{"compound": "Sc6Sb5Se", "space_group": "C2/m", "system": "(010) surface, 6.1 Å film", "method": "r2SCAN+D3(BJ)-ATM", "average DOS within approximately ±0.2 eV of the Fermi level [states/eV per atom]": 0.556}
{"compound": "Bi3Sc2SbTe9", "space_group": "P1", "system": "neutral Bi vacancy (site 3 of 3), cell size N_atoms = 30", "method": "HSE06+D3(BJ)", "computed widest band gap in the vicinity of the Fermi level [eV]": 1.312, "computed E_gap (HOMO-LUMO) [eV]": 0.000, "largest local spin magnetic moment μ_spin [μ_B]": 0.257}